Calculated properties

compound, case, method, remark, result
bare Ru(0001), "reaction [C5H14NSi]* + Ta(NtBu)(NMe2)3 → NMe2* + [C5H14NSi]Ta(NtBu)(NMe2)2* (Ta(NtBu)(NMe2)3 = (tert-butylimido)tris(dimethylamido)tantalum) at a full inhibitor layer of (dimethylamino)trimethylsilane (bound by SiMe3(NMe2) → SiC5H14N* + ½ H2; 1.9 per nm²), 1.57 nm² cell", r2SCAN+rVV10, "not checked against measurements; from a constrained structure, not a true saddle", activation energy E_a referenced to the adsorbed state 3.16 eV
clean (111) surface of copper, "reaction [C6H6N]* + Ru(dmpd)2 → dmpd* + [C6H6N]Ru(dmpd) (Ru(dmpd)2 = bis(2,4-dimethylpentadienyl)ruthenium) at a full inhibitor layer of aniline (bound by aniline → C6H6N* + ½ H2; 5.4 per nm²), 1.48 nm² cell, gas at 10 Pa", transition-state theory on optB88-vdW//r2SCAN+rVV10, "not checked against measurements; a surface atom is drawn up, over an unknown barrier; an inhibitor lifts off the surface, over an unknown barrier; from a constrained structure, not a true saddle; the final products' energy is unknown; with estimated vibrations", "log₁₀ of the net reaction rate per surface site (s⁻¹) at 150 °C, side reactions ignored -28.0; log₁₀ of the net reaction rate per surface site (s⁻¹) at 250 °C, side reactions ignored -22.8; log₁₀ of the net reaction rate per surface site (s⁻¹) at 350 °C, side reactions ignored -19.2"
non-crystalline HfO₂ with 6.7 surface OH groups per square nanometer, "reaction O-H* + HfCp(NMe2)3 → O-Hf(C5H5)(NMe2)2* + HNMe2 (HfCp(NMe2)3 = (cyclopentadienyl)tris(dimethylamido)hafnium) at a full inhibitor layer of octylphosphonic acid (bound by OctPO3H2 + OH* → PC8H17O3* + H* + H2O; 5.0 per nm²), less one molecule per cell,, 1.19 nm² cell", ωB97M-V//r2SCAN+rVV10, "not checked against measurements; from a constrained structure, not a true saddle; one patch of a glass that a learned potential made; the reference layer relaxed to a lower form", "E_TS relative to the separated reactants 6.48 eV; activation energy E_a referenced to the adsorbed state 7.36 eV; shift of the transition-state energy by the inhibitor, inhibited less uninhibited surface, each at its best site 8.29 eV"
clean (110) surface of tungsten, "reaction HfCpCl3 → C5H4Cl3Hf* + H* (by C-H scission; HfCpCl3 = trichloro(cyclopentadienyl)hafnium) at a full inhibitor layer of butanethiol (bound by BuSH → C4H9S* + ½ H2; 6.1 per nm²), less one molecule per cell,, 1.48 nm² cell, gas at 10 Pa", transition-state theory on r2SCAN+rVV10, "not checked against measurements; the inhibitors move aside, over an unknown barrier; the reference layer relaxed to a lower form; with estimated vibrations", "k_B T² d ln k/dT for the reaction from the adsorbed state at 250 °C 1.18 eV; base-10 logarithm of the Arrhenius A factor for reaction from the adsorbed precursor state in s⁻¹ at 250 °C 12.2; base-10 logarithm of the unimolecular rate constant from the adsorbed state in s⁻¹ at 250 °C 0.8; decadic logarithm of the reverse reaction rate constant, k in s⁻¹, at 250 °C 0.1; log10 of the reactive sticking coefficient at 250 °C -12.8"
non-crystalline Al₂O₃ with 7.2 surface OH groups per square nanometer, "reaction O-H* + MoO2(acac)2 → O-MoO2(acac)* + Hacac (MoO2(acac)2 = bis(acetylacetonato)dioxomolybdenum) at a full inhibitor layer of (dimethylamino)trimethylsilane (bound by SiMe3(NMe2) + H* → SiC3H9* + C2H7N; 2.7 per nm²), 1.11 nm² cell", rev-vdW-DF2//r2SCAN+rVV10, "not checked against measurements; from a constrained structure, not a true saddle; one patch of a glass that a learned potential made; the slab has a lower form; the true top may be higher", E_TS relative to the separated reactants 0.61 eV; activation energy E_a referenced to the adsorbed state 1.37 eV
clean (111) surface of iridium, "reaction MoCl5 → MoCl4* + Cl* at a full inhibitor layer of (dimethylamino)trimethylsilane (bound by SiMe3(NMe2) → SiC5H14N* + ½ H2; 1.9 per nm²), less one molecule per cell,, 1.59 nm² cell", r2SCAN+rVV10, -, Bader partial charge on the reacting Mo atom in the transition-state structure 1.61 e; Bader partial charge on the reacting Cl atom in the transition-state structure -0.45 e
non-crystalline SiO₂ with 4.1 surface OH groups per square nanometer, "reaction Ru(tmm)(CO)3 → Ru(tmm)(CO)2* + CO (Ru(tmm)(CO)3 = tricarbonyl(trimethylenemethane)ruthenium) at a full inhibitor layer of (dimethylamino)dimethyl(octyl)silane (bound by SiMe2(nOct)(NMe2) + H* → SiC10H23* + C2H7N; 2.8 per nm²), 1.45 nm² cell", ωB97M-V//r2SCAN+rVV10, "not checked against measurements; from a constrained structure, not a true saddle; one patch of a glass that a learned potential made; the slab has a lower form", "E_TS relative to the separated reactants 3.03 eV; activation energy E_a referenced to the adsorbed state 3.90 eV; shift of the transition-state energy by the inhibitor, inhibited less uninhibited surface, each at its best site 2.19 eV"
amorphous TiO₂ at 4.1 OH·nm⁻² bearing the O-Ru(EtCp)* species left when Ru(EtCp)(NC4H4) reacts with O-H* and loses its pyrrolyl ligand as pyrrole, "reaction Ru(EtCp)* + H2 → RuH* + EtCpH, 1.46 nm² cell, gas at 10 Pa", transition-state theory on r2SCAN+rVV10, "not checked against measurements; from a constrained structure, not a true saddle; one patch of a glass that a learned potential made; with estimated vibrations", "log₁₀ of the net reaction rate per surface site (s⁻¹) at 150 °C, side reactions ignored -14.4; log₁₀ of the net reaction rate per surface site (s⁻¹) at 250 °C, side reactions ignored -10.2; log₁₀ of the net reaction rate per surface site (s⁻¹) at 350 °C, side reactions ignored -7.7; log₁₀ of the net reaction rate per surface site (s⁻¹) at 450 °C, side reactions ignored -6.0"